CoAuAl in F-43m, #216
functional: SOGGA
remark: not the ground state
net magnetization: 0.5 μB per atom

Pb<sub>3</sub>ZrTiRuO<sub>9</sub> in Amm2, #38, ε<sub>biax</sub> = +2.4% in the (100) plane, all other strains zero
functional: r²SCAN
net magnetization: 0.1 μB per atom

MnGe<sub>4</sub>S<sub>5</sub> in I4, #79, using the MnGe<sub>4</sub>Se<sub>5</sub> cell parameters
functional: HSE06
net magnetization: 0.5 μB per atom

Fe<sub>2</sub>CoSn in F-43m, #216
functional: WC
net magnetization: 1.3 μB per atom

TiFe2In in P4/mmm
functional: PBEsol+SOC
net magnetization: 0.3 μB per atom

Y2Mn3FeSi4 in P-4m2, +3% shear strain between [001] and [110]
functional: PBEsol
net magnetization: 0.6 μB per atom

ordered MoBr<sub>3.5</sub>Cl<sub>0.5</sub> in Cm, #8
functional: r2SCAN+rVV10
net magnetization: 0.2 μB per atom

Sr2DyBiO6 in Fm-3m, at 4 GPa
functional: PBEsol
net magnetization: 0.5 μB per atom